Relaxed structures from a DFT study of Al(CH3)2Cl adsorbed on Al-terminated γ-TiAl(110) precovered with 7.3 Br per nm²

They can include metastable forms and reference structures, such as a clean host or a free molecule. Learned potentials proposed many of the starting structures, and made any amorphous part.

A slab (Al48Br10Ti36), relaxed in rev-vdW-DF2 with the first 48 atoms held:
94
Lattice="12.1905 0 0 -4.0635 11.2331 0 0 0 25" pbc="T T F"
Al 0 1.404 6
Al 4.064 1.404 6
Al 8.127 1.404 6
Al 0 4.212 6
Al 4.064 4.212 6
Al 8.127 4.212 6
Al 0 7.021 6
Al 4.064 7.021 6
Al 8.127 7.021 6
Al 0 9.829 6
Al 4.064 9.829 6
Al 8.127 9.829 6
Ti 2.032 0 7.404
Ti 6.095 0 7.404
Ti 10.159 0 7.404
Ti 2.032 2.808 7.404
Ti 6.095 2.808 7.404
Ti 10.159 2.808 7.404
Ti -2.032 5.617 7.404
Ti 2.032 5.617 7.404
Ti 6.095 5.617 7.404
Ti -2.032 8.425 7.404
Ti 2.032 8.425 7.404
Ti 6.095 8.425 7.404
Al 0 1.404 8.808
Al 4.064 1.404 8.808
Al 8.127 1.404 8.808
Al 0 4.212 8.808
Al 4.064 4.212 8.808
Al 8.127 4.212 8.808
Al 0 7.021 8.808
Al 4.064 7.021 8.808
Al 8.127 7.021 8.808
Al 0 9.829 8.808
Al 4.064 9.829 8.808
Al 8.127 9.829 8.808
Ti 2.032 0 10.212
Ti 6.095 0 10.212
Ti 10.159 0 10.212
Ti 2.032 2.808 10.212
Ti 6.095 2.808 10.212
Ti 10.159 2.808 10.212
Ti -2.032 5.617 10.212
Ti 2.032 5.617 10.212
Ti 6.095 5.617 10.212
Ti -2.032 8.425 10.212
Ti 2.032 8.425 10.212
Ti 6.095 8.425 10.212
Al 8.137 1.412 11.572
Al 4.053 4.166 11.646
Al 8.129 4.231 11.572
Al 0.014 7.034 11.63
Al 4.059 6.983 11.594
Al 8.106 7.079 11.587
Al 4.065 9.82 11.578
Al 0.007 1.437 11.699
Al 4.071 1.367 11.678
Al 0.01 4.211 11.708
Al 0.006 9.812 11.704
Al 8.115 9.856 11.675
Ti 6.18 2.781 12.938
Ti 6.055 5.606 12.923
Ti 10.086 5.762 12.901
Ti 10.114 0.057 12.982
Ti 2.086 5.59 13.018
Ti 2.135 8.35 13.015
Ti 6.019 8.42 12.975
Ti -2.048 11.23 13.02
Ti 2.107 11.191 12.999
Ti 2.105 2.747 13.121
Ti 10.065 2.856 13.059
Ti -2.093 8.474 13.165
Al 8.113 1.424 14.44
Al 8.099 4.242 14.399
Al 7.866 7.04 14.374
Al 0.066 7.062 14.37
Al 4.098 9.806 14.428
Al 7.599 9.858 14.516
Al 4.312 7.008 14.584
Al 4.912 1.359 14.837
Al 4.799 4.178 14.757
Al -0.919 4.296 14.843
Al 11.14 1.443 15.034
Al 1.076 9.748 15.024
Br 2.356 1.129 15.288
Br 2.229 4.353 15.261
Br -2.543 9.148 15.726
Br 7.95 5.646 16.516
Br 8.168 0.006 16.574
Br -0.453 5.807 16.696
Br 5.083 2.819 16.913
Br 4.135 7.002 16.935
Br -0.584 1.613 17.305
Br 0.611 9.7 17.291

A slab (Al48Br10Ti36), relaxed in rev-vdW-DF2 with the first 48 atoms held:
94
Lattice="12.1905 0 0 -4.0635 11.2331 0 0 0 25" pbc="T T F"
Al 0 1.404 6
Al 4.064 1.404 6
Al 8.127 1.404 6
Al 0 4.212 6
Al 4.064 4.212 6
Al 8.127 4.212 6
Al 0 7.021 6
Al 4.064 7.021 6
Al 8.127 7.021 6
Al 0 9.829 6
Al 4.064 9.829 6
Al 8.127 9.829 6
Ti 2.032 0 7.404
Ti 6.095 0 7.404
Ti 10.159 0 7.404
Ti 2.032 2.808 7.404
Ti 6.095 2.808 7.404
Ti 10.159 2.808 7.404
Ti -2.032 5.617 7.404
Ti 2.032 5.617 7.404
Ti 6.095 5.617 7.404
Ti -2.032 8.425 7.404
Ti 2.032 8.425 7.404
Ti 6.095 8.425 7.404
Al 0 1.404 8.808
Al 4.064 1.404 8.808
Al 8.127 1.404 8.808
Al 0 4.212 8.808
Al 4.064 4.212 8.808
Al 8.127 4.212 8.808
Al 0 7.021 8.808
Al 4.064 7.021 8.808
Al 8.127 7.021 8.808
Al 0 9.829 8.808
Al 4.064 9.829 8.808
Al 8.127 9.829 8.808
Ti 2.032 0 10.212
Ti 6.095 0 10.212
Ti 10.159 0 10.212
Ti 2.032 2.808 10.212
Ti 6.095 2.808 10.212
Ti 10.159 2.808 10.212
Ti -2.032 5.617 10.212
Ti 2.032 5.617 10.212
Ti 6.095 5.617 10.212
Ti -2.032 8.425 10.212
Ti 2.032 8.425 10.212
Ti 6.095 8.425 10.212
Al 8.137 1.412 11.572
Al 4.053 4.167 11.645
Al 8.127 4.231 11.572
Al 0.014 7.034 11.632
Al 4.06 6.983 11.593
Al 8.104 7.079 11.585
Al 4.066 9.82 11.578
Al 0.008 1.438 11.699
Al 4.071 1.367 11.676
Al 0.01 4.212 11.71
Al 0.006 9.81 11.704
Al 8.115 9.857 11.674
Ti 6.178 2.781 12.936
Ti 6.054 5.606 12.924
Ti 10.081 5.763 12.9
Ti 10.115 0.058 12.982
Ti 2.09 5.59 13.019
Ti 2.138 8.349 13.017
Ti 6.021 8.42 12.974
Ti -2.047 11.229 13.016
Ti 2.107 11.189 12.999
Ti 2.108 2.749 13.12
Ti 10.064 2.857 13.059
Ti -2.1 8.473 13.164
Al 8.111 1.424 14.439
Al 8.095 4.241 14.398
Al 7.871 7.037 14.374
Al 0.063 7.065 14.369
Al 4.1 9.807 14.428
Al 7.602 9.862 14.515
Al 4.318 7.012 14.59
Al 4.908 1.357 14.833
Al 4.798 4.178 14.758
Al -0.932 4.296 14.849
Al 11.134 1.444 15.035
Al 1.078 9.746 15.025
Br 2.351 1.124 15.286
Br 2.227 4.353 15.262
Br -2.548 9.14 15.732
Br 7.945 5.641 16.518
Br 8.17 0.01 16.575
Br -0.456 5.812 16.695
Br 5.078 2.815 16.911
Br 4.142 7.003 16.941
Br -0.586 1.621 17.305
Br 0.615 9.699 17.292

A slab (Al48Br10Ti36), relaxed in rev-vdW-DF2 with the first 48 atoms held:
94
Lattice="12.1905 0 0 -4.0635 11.2331 0 0 0 25" pbc="T T F"
Al 0 1.404 6
Al 4.064 1.404 6
Al 8.127 1.404 6
Al 0 4.212 6
Al 4.064 4.212 6
Al 8.127 4.212 6
Al 0 7.021 6
Al 4.064 7.021 6
Al 8.127 7.021 6
Al 0 9.829 6
Al 4.064 9.829 6
Al 8.127 9.829 6
Ti 2.032 0 7.404
Ti 6.095 0 7.404
Ti 10.159 0 7.404
Ti 2.032 2.808 7.404
Ti 6.095 2.808 7.404
Ti 10.159 2.808 7.404
Ti -2.032 5.617 7.404
Ti 2.032 5.617 7.404
Ti 6.095 5.617 7.404
Ti -2.032 8.425 7.404
Ti 2.032 8.425 7.404
Ti 6.095 8.425 7.404
Al 0 1.404 8.808
Al 4.064 1.404 8.808
Al 8.127 1.404 8.808
Al 0 4.212 8.808
Al 4.064 4.212 8.808
Al 8.127 4.212 8.808
Al 0 7.021 8.808
Al 4.064 7.021 8.808
Al 8.127 7.021 8.808
Al 0 9.829 8.808
Al 4.064 9.829 8.808
Al 8.127 9.829 8.808
Ti 2.032 0 10.212
Ti 6.095 0 10.212
Ti 10.159 0 10.212
Ti 2.032 2.808 10.212
Ti 6.095 2.808 10.212
Ti 10.159 2.808 10.212
Ti -2.032 5.617 10.212
Ti 2.032 5.617 10.212
Ti 6.095 5.617 10.212
Ti -2.032 8.425 10.212
Ti 2.032 8.425 10.212
Ti 6.095 8.425 10.212
Al 8.137 1.412 11.573
Al 4.052 4.166 11.646
Al 8.128 4.231 11.572
Al 0.013 7.034 11.632
Al 4.06 6.983 11.593
Al 8.104 7.08 11.586
Al 4.065 9.82 11.579
Al 0.009 1.438 11.7
Al 4.07 1.366 11.677
Al 0.01 4.212 11.711
Al 0.005 9.809 11.704
Al 8.114 9.857 11.673
Ti 6.177 2.78 12.935
Ti 6.053 5.605 12.922
Ti 10.081 5.764 12.9
Ti 10.116 0.059 12.981
Ti 2.091 5.589 13.018
Ti 2.136 8.35 13.015
Ti 6.02 8.421 12.973
Ti -2.046 11.227 13.017
Ti 2.106 11.189 12.999
Ti 2.108 2.748 13.12
Ti 10.065 2.857 13.061
Ti -2.1 8.473 13.167
Al 8.111 1.424 14.439
Al 8.094 4.241 14.397
Al 7.863 7.038 14.376
Al 0.064 7.063 14.369
Al 4.099 9.807 14.426
Al 7.6 9.86 14.516
Al 4.322 7.011 14.589
Al 4.911 1.357 14.837
Al 4.793 4.178 14.754
Al -0.935 4.298 14.85
Al 11.135 1.445 15.038
Al 1.077 9.746 15.025
Br 2.353 1.126 15.286
Br 2.226 4.351 15.262
Br -2.546 9.145 15.731
Br 7.948 5.638 16.517
Br 8.172 0.007 16.573
Br -0.455 5.813 16.696
Br 5.08 2.817 16.911
Br 4.148 7 16.939
Br -0.585 1.62 17.308
Br 0.616 9.699 17.293

A slab (Al49Br10C2ClH6Ti36), relaxed in rev-vdW-DF2 with the first 48 atoms held:
104
Lattice="12.1905 0 0 -4.0635 11.2331 0 0 0 27.5" pbc="T T F"
Al 0 1.404 6
Al 4.064 1.404 6
Al 8.127 1.404 6
Al 0 4.212 6
Al 4.064 4.212 6
Al 8.127 4.212 6
Al 0 7.021 6
Al 4.064 7.021 6
Al 8.127 7.021 6
Al 0 9.829 6
Al 4.064 9.829 6
Al 8.127 9.829 6
Ti 2.032 0 7.404
Ti 6.095 0 7.404
Ti 10.159 0 7.404
Ti 2.032 2.808 7.404
Ti 6.095 2.808 7.404
Ti 10.159 2.808 7.404
Ti -2.032 5.617 7.404
Ti 2.032 5.617 7.404
Ti 6.095 5.617 7.404
Ti -2.032 8.425 7.404
Ti 2.032 8.425 7.404
Ti 6.095 8.425 7.404
Al 0 1.404 8.808
Al 4.064 1.404 8.808
Al 8.127 1.404 8.808
Al 0 4.212 8.808
Al 4.064 4.212 8.808
Al 8.127 4.212 8.808
Al 0 7.021 8.808
Al 4.064 7.021 8.808
Al 8.127 7.021 8.808
Al 0 9.829 8.808
Al 4.064 9.829 8.808
Al 8.127 9.829 8.808
Ti 2.032 0 10.212
Ti 6.095 0 10.212
Ti 10.159 0 10.212
Ti 2.032 2.808 10.212
Ti 6.095 2.808 10.212
Ti 10.159 2.808 10.212
Ti -2.032 5.617 10.212
Ti 2.032 5.617 10.212
Ti 6.095 5.617 10.212
Ti -2.032 8.425 10.212
Ti 2.032 8.425 10.212
Ti 6.095 8.425 10.212
Al 8.143 1.405 11.579
Al 8.128 4.227 11.567
Al 0.017 7.039 11.613
Al 4.062 6.989 11.602
Al 8.096 7.076 11.579
Al 4.068 9.822 11.582
Al 0.012 1.423 11.716
Al 4.054 1.367 11.707
Al 0.012 4.209 11.699
Al 4.052 4.169 11.657
Al 0.003 9.826 11.701
Al 8.113 9.861 11.672
Ti 6.187 2.783 12.939
Ti 6.068 5.613 12.923
Ti 10.09 5.743 12.887
Ti 10.129 0.026 13.003
Ti 10.075 2.857 13.044
Ti 2.071 5.617 13.002
Ti -2.079 8.447 13.029
Ti 2.127 8.372 13.015
Ti 6.031 8.441 12.99
Ti 2.109 11.196 13.013
Ti 2.085 2.771 13.136
Ti -2.069 11.198 13.103
Al 0.055 7.081 14.344
Al 8.132 1.43 14.44
Al 8.112 4.246 14.39
Al 7.896 7.057 14.355
Al 4.111 9.823 14.426
Al 4.348 7.021 14.593
Al 4.839 4.198 14.772
Al -0.824 4.319 14.765
Al 4.934 1.374 14.858
Al 7.284 9.801 14.897
Al 11.204 1.444 14.954
Al 1.13 9.753 15.066
Br 2.347 1.292 15.328
Br 2.252 4.452 15.257
Br -2.291 9.417 15.355
Br 7.981 5.658 16.505
Br 8.085 0.133 16.609
Br -0.471 5.827 16.671
Br 5.1 2.857 16.934
Br 4.092 6.994 16.942
Cl 7.001 9.361 17.196
Br 0.709 9.614 17.338
Br 11.484 1.841 17.393
H -2.016 10.902 18.154
Al 7.657 10.944 18.756
C -2.618 10.778 19.066
H -2.369 9.79 19.486
H 5.231 11.171 19.58
H 1.786 0.304 19.788
C 6.21 11.019 20.058
H 6.158 10.08 20.632
H 10.428 0.604 20.78

A slab (Al49Br10C2ClH6Ti36), relaxed in rev-vdW-DF2 with the first 48 atoms held:
104
Lattice="12.1905 0 0 -4.0635 11.2331 0 0 0 27.5" pbc="T T F"
Al 0 1.404 6
Al 4.064 1.404 6
Al 8.127 1.404 6
Al 0 4.212 6
Al 4.064 4.212 6
Al 8.127 4.212 6
Al 0 7.021 6
Al 4.064 7.021 6
Al 8.127 7.021 6
Al 0 9.829 6
Al 4.064 9.829 6
Al 8.127 9.829 6
Ti 2.032 0 7.404
Ti 6.095 0 7.404
Ti 10.159 0 7.404
Ti 2.032 2.808 7.404
Ti 6.095 2.808 7.404
Ti 10.159 2.808 7.404
Ti -2.032 5.617 7.404
Ti 2.032 5.617 7.404
Ti 6.095 5.617 7.404
Ti -2.032 8.425 7.404
Ti 2.032 8.425 7.404
Ti 6.095 8.425 7.404
Al 0 1.404 8.808
Al 4.064 1.404 8.808
Al 8.127 1.404 8.808
Al 0 4.212 8.808
Al 4.064 4.212 8.808
Al 8.127 4.212 8.808
Al 0 7.021 8.808
Al 4.064 7.021 8.808
Al 8.127 7.021 8.808
Al 0 9.829 8.808
Al 4.064 9.829 8.808
Al 8.127 9.829 8.808
Ti 2.032 0 10.212
Ti 6.095 0 10.212
Ti 10.159 0 10.212
Ti 2.032 2.808 10.212
Ti 6.095 2.808 10.212
Ti 10.159 2.808 10.212
Ti -2.032 5.617 10.212
Ti 2.032 5.617 10.212
Ti 6.095 5.617 10.212
Ti -2.032 8.425 10.212
Ti 2.032 8.425 10.212
Ti 6.095 8.425 10.212
Al 8.136 1.41 11.58
Al 4.049 4.175 11.649
Al 8.125 4.238 11.57
Al 0.028 7.015 11.61
Al 4.055 6.997 11.588
Al 8.104 7.088 11.595
Al 4.054 9.823 11.58
Al 0.008 1.41 11.727
Al 4.055 1.365 11.693
Al 0.016 4.194 11.709
Al 0.013 9.831 11.676
Al 8.107 9.851 11.698
Ti 6.167 2.799 12.927
Ti 6.045 5.642 12.928
Ti 10.108 5.732 12.887
Ti 10.097 0.028 13.027
Ti 2.09 5.605 13.009
Ti -1.982 8.445 13.025
Ti 2.098 8.36 13.016
Ti 5.98 8.447 12.991
Ti 2.092 11.205 13.002
Ti 2.108 2.737 13.138
Ti 10.059 2.852 13.056
Ti -2.062 11.18 13.094
Al 7.917 7.117 14.324
Al 8.09 1.441 14.437
Al 8.086 4.256 14.37
Al 0.057 7.049 14.362
Al 4.052 9.826 14.416
Al 4.21 7.025 14.48
Al 4.777 4.212 14.731
Al 4.895 1.39 14.826
Al -0.941 4.276 14.876
Al 1.035 9.769 15.013
Al 7.078 9.762 15
Al 11.06 1.427 15.073
Br 2.374 1.228 15.325
Br 2.163 4.387 15.258
Br -2.449 9.369 15.349
Br 7.984 5.7 16.456
Br 8.041 0.198 16.61
Br -0.491 5.882 16.684
Br 5.075 2.918 16.905
Br 3.857 7.029 17.051
Br -0.633 1.918 17.308
Cl 6.924 9.342 17.305
Br 0.586 9.7 17.29
Al 5.398 8.143 18.669
H 6.381 5.776 19.048
H 3.449 9.819 19.025
C 6.46 6.754 19.544
H 7.527 7.018 19.594
C 4.311 9.465 19.607
H 4.91 10.345 19.892
H 3.925 9.014 20.536
H 6.102 6.631 20.58

A slab (Al49Br10C2ClH6Ti36), relaxed in rev-vdW-DF2 with the first 48 atoms held:
104
Lattice="12.1905 0 0 -4.0635 11.2331 0 0 0 27.5" pbc="T T F"
Al 0 1.404 6
Al 4.064 1.404 6
Al 8.127 1.404 6
Al 0 4.212 6
Al 4.064 4.212 6
Al 8.127 4.212 6
Al 0 7.021 6
Al 4.064 7.021 6
Al 8.127 7.021 6
Al 0 9.829 6
Al 4.064 9.829 6
Al 8.127 9.829 6
Ti 2.032 0 7.404
Ti 6.095 0 7.404
Ti 10.159 0 7.404
Ti 2.032 2.808 7.404
Ti 6.095 2.808 7.404
Ti 10.159 2.808 7.404
Ti -2.032 5.617 7.404
Ti 2.032 5.617 7.404
Ti 6.095 5.617 7.404
Ti -2.032 8.425 7.404
Ti 2.032 8.425 7.404
Ti 6.095 8.425 7.404
Al 0 1.404 8.808
Al 4.064 1.404 8.808
Al 8.127 1.404 8.808
Al 0 4.212 8.808
Al 4.064 4.212 8.808
Al 8.127 4.212 8.808
Al 0 7.021 8.808
Al 4.064 7.021 8.808
Al 8.127 7.021 8.808
Al 0 9.829 8.808
Al 4.064 9.829 8.808
Al 8.127 9.829 8.808
Ti 2.032 0 10.212
Ti 6.095 0 10.212
Ti 10.159 0 10.212
Ti 2.032 2.808 10.212
Ti 6.095 2.808 10.212
Ti 10.159 2.808 10.212
Ti -2.032 5.617 10.212
Ti 2.032 5.617 10.212
Ti 6.095 5.617 10.212
Ti -2.032 8.425 10.212
Ti 2.032 8.425 10.212
Ti 6.095 8.425 10.212
Al 8.14 1.416 11.571
Al 4.068 4.179 11.633
Al 8.121 4.229 11.579
Al -0.006 7.006 11.649
Al 4.081 6.999 11.592
Al 8.094 7.047 11.586
Al 4.077 9.825 11.575
Al 4.056 1.356 11.689
Al 0.027 1.456 11.721
Al 0.009 4.228 11.739
Al -0.007 9.801 11.718
Al 8.121 9.874 11.656
Ti 6.154 2.776 12.92
Ti 10.13 0.08 12.964
Ti 2.139 5.63 12.985
Ti 6.079 5.615 12.984
Ti 9.997 5.694 12.976
Ti -2.155 8.408 13.05
Ti 2.141 8.376 13.009
Ti 6.05 8.421 12.962
Ti 2.11 11.189 12.993
Ti 2.123 2.811 13.105
Ti 10.061 2.879 13.102
Ti -2.045 11.202 13.093
Al 0.084 7.139 14.334
Al 8.1 1.418 14.41
Al 7.976 4.246 14.354
Al 4.133 9.823 14.403
Al 7.875 7.006 14.477
Al 7.632 9.868 14.457
Al 4.441 7.036 14.651
Al 4.902 1.365 14.818
Al 4.769 4.197 14.751
Al 11.123 1.399 15.059
Al 1.166 9.762 15.068
Br 2.201 4.479 15.237
Br 2.377 1.339 15.274
Al 10.591 4.174 15.323
Br -2.255 9.487 15.382
Br 8.171 0.027 16.567
Br -0.497 5.998 16.572
Br 5.067 2.857 16.901
Cl 7.731 7.357 16.873
Br 3.973 7.137 16.955
Br 8.806 3.885 17.204
Br 11.714 1.298 17.319
Br 0.665 9.703 17.335
Al 8.225 5.928 18.616
H 5.753 5.188 18.723
H -1.845 7.366 18.987
C 6.548 5.392 19.453
C -2.371 6.573 19.54
H -1.647 5.767 19.736
H 6.683 4.493 20.075
H 6.188 6.199 20.112
H 9.522 6.989 20.516

A slab (Al49Br10C2ClH6Ti36), relaxed in rev-vdW-DF2 with the first 48 atoms held:
104
Lattice="12.1905 0 0 -4.0635 11.2331 0 0 0 27.5" pbc="T T F"
Al 0 1.404 6
Al 4.064 1.404 6
Al 8.127 1.404 6
Al 0 4.212 6
Al 4.064 4.212 6
Al 8.127 4.212 6
Al 0 7.021 6
Al 4.064 7.021 6
Al 8.127 7.021 6
Al 0 9.829 6
Al 4.064 9.829 6
Al 8.127 9.829 6
Ti 2.032 0 7.404
Ti 6.095 0 7.404
Ti 10.159 0 7.404
Ti 2.032 2.808 7.404
Ti 6.095 2.808 7.404
Ti 10.159 2.808 7.404
Ti -2.032 5.617 7.404
Ti 2.032 5.617 7.404
Ti 6.095 5.617 7.404
Ti -2.032 8.425 7.404
Ti 2.032 8.425 7.404
Ti 6.095 8.425 7.404
Al 0 1.404 8.808
Al 4.064 1.404 8.808
Al 8.127 1.404 8.808
Al 0 4.212 8.808
Al 4.064 4.212 8.808
Al 8.127 4.212 8.808
Al 0 7.021 8.808
Al 4.064 7.021 8.808
Al 8.127 7.021 8.808
Al 0 9.829 8.808
Al 4.064 9.829 8.808
Al 8.127 9.829 8.808
Ti 2.032 0 10.212
Ti 6.095 0 10.212
Ti 10.159 0 10.212
Ti 2.032 2.808 10.212
Ti 6.095 2.808 10.212
Ti 10.159 2.808 10.212
Ti -2.032 5.617 10.212
Ti 2.032 5.617 10.212
Ti 6.095 5.617 10.212
Ti -2.032 8.425 10.212
Ti 2.032 8.425 10.212
Ti 6.095 8.425 10.212
Al 8.139 1.411 11.569
Al 4.053 4.168 11.647
Al 8.129 4.233 11.572
Al 0.013 7.034 11.632
Al 4.062 6.982 11.591
Al 8.104 7.078 11.586
Al 4.067 9.818 11.577
Al 0.009 1.436 11.701
Al 4.069 1.368 11.678
Al 0.009 4.21 11.707
Al 0.006 9.814 11.704
Al 8.112 9.858 11.675
Ti 6.184 2.781 12.928
Ti 6.052 5.606 12.931
Ti 10.083 5.759 12.9
Ti 10.111 0.055 12.982
Ti 2.085 5.593 13.014
Ti 2.14 8.35 13.016
Ti 6.018 8.415 12.976
Ti -2.05 11.231 13.031
Ti 2.111 11.192 12.995
Ti 2.108 2.752 13.123
Ti 10.064 2.856 13.056
Ti -2.095 8.476 13.147
Al 8.11 1.425 14.438
Al 8.1 4.242 14.4
Al 7.882 7.038 14.369
Al 0.068 7.078 14.37
Al 4.097 9.805 14.429
Al 4.253 6.988 14.533
Al 7.593 9.855 14.521
Al 4.913 1.347 14.829
Al 4.795 4.175 14.753
Al -0.905 4.277 14.84
Al 11.132 1.436 15.037
Al 1.078 9.752 15.018
Br 2.357 1.145 15.293
Br 2.228 4.364 15.261
Br -2.521 9.165 15.698
Br 7.938 5.653 16.517
Br 8.174 0.019 16.572
Br -0.461 5.862 16.643
Br 5.116 2.788 16.879
Br 4.111 7.227 16.956
Br -0.585 1.673 17.294
Br 0.609 9.73 17.283
Cl 2.29 4.272 18.756
H 5.834 4.86 19.082
Al 3.507 5.954 19.371
H 1.57 7.644 19.503
C 5.357 5.509 19.831
H 5.976 6.414 19.937
C 2.487 7.463 20.082
H 3.073 8.395 20.092
H 5.39 4.972 20.794
H 2.182 7.254 21.121

A slab (Al48Br10Ti36), relaxed in rev-vdW-DF2 with the first 48 atoms held:
94
Lattice="12.1905 0 0 -4.0635 11.2331 0 0 0 27.5" pbc="T T F"
Al 0 1.404 6
Al 4.064 1.404 6
Al 8.127 1.404 6
Al 0 4.212 6
Al 4.064 4.212 6
Al 8.127 4.212 6
Al 0 7.021 6
Al 4.064 7.021 6
Al 8.127 7.021 6
Al 0 9.829 6
Al 4.064 9.829 6
Al 8.127 9.829 6
Ti 2.032 0 7.404
Ti 6.095 0 7.404
Ti 10.159 0 7.404
Ti 2.032 2.808 7.404
Ti 6.095 2.808 7.404
Ti 10.159 2.808 7.404
Ti -2.032 5.617 7.404
Ti 2.032 5.617 7.404
Ti 6.095 5.617 7.404
Ti -2.032 8.425 7.404
Ti 2.032 8.425 7.404
Ti 6.095 8.425 7.404
Al 0 1.404 8.808
Al 4.064 1.404 8.808
Al 8.127 1.404 8.808
Al 0 4.212 8.808
Al 4.064 4.212 8.808
Al 8.127 4.212 8.808
Al 0 7.021 8.808
Al 4.064 7.021 8.808
Al 8.127 7.021 8.808
Al 0 9.829 8.808
Al 4.064 9.829 8.808
Al 8.127 9.829 8.808
Ti 2.032 0 10.212
Ti 6.095 0 10.212
Ti 10.159 0 10.212
Ti 2.032 2.808 10.212
Ti 6.095 2.808 10.212
Ti 10.159 2.808 10.212
Ti -2.032 5.617 10.212
Ti 2.032 5.617 10.212
Ti 6.095 5.617 10.212
Ti -2.032 8.425 10.212
Ti 2.032 8.425 10.212
Ti 6.095 8.425 10.212
Al 8.137 1.412 11.573
Al 4.053 4.167 11.646
Al 8.128 4.231 11.572
Al 0.014 7.034 11.631
Al 4.06 6.983 11.593
Al 8.105 7.079 11.585
Al 4.065 9.82 11.578
Al 0.008 1.437 11.698
Al 4.07 1.368 11.677
Al 0.01 4.212 11.709
Al 0.007 9.811 11.704
Al 8.114 9.856 11.673
Ti 6.178 2.782 12.937
Ti 6.054 5.606 12.924
Ti 10.083 5.763 12.9
Ti 10.115 0.057 12.981
Ti 2.089 5.589 13.017
Ti 2.137 8.35 13.015
Ti 6.019 8.42 12.975
Ti -2.047 11.229 13.016
Ti 2.107 11.19 12.999
Ti 2.107 2.748 13.119
Ti 10.065 2.857 13.057
Ti -2.095 8.474 13.16
Al 8.112 1.424 14.439
Al 8.098 4.241 14.398
Al 7.875 7.039 14.372
Al 0.065 7.064 14.37
Al 4.099 9.807 14.429
Al 7.606 9.861 14.513
Al 4.31 7.01 14.586
Al 4.909 1.358 14.834
Al 4.797 4.178 14.759
Al -0.927 4.297 14.843
Al 11.138 1.443 15.033
Al 1.075 9.748 15.023
Br 2.353 1.123 15.286
Br 2.23 4.351 15.26
Br -2.545 9.136 15.729
Br 7.948 5.641 16.516
Br 8.169 0.008 16.575
Br -0.453 5.812 16.692
Br 5.079 2.814 16.912
Br 4.137 6.995 16.938
Br -0.584 1.614 17.304
Br 0.614 9.702 17.292
